First-principles data

MnFePtPd9 in P3m1, on the lattice of MnFePtNi9 by PBEsol → calculated band gap 0.00 eV
Cs3Bi in Fm-3m by HSE06@PBE → calculated band gap 1.01 eV; vs experimental value: band gap 0.55 eV (β)
Mn2ZnAl in No. 123, +2.25% shear deformation between [110] and [001] by PBEsol → calculated band gap 0.00 eV
TaNb2AsO10 in No. 6, pressurized to 16 GPa by GLLB-SC → calculated band gap 2.16 eV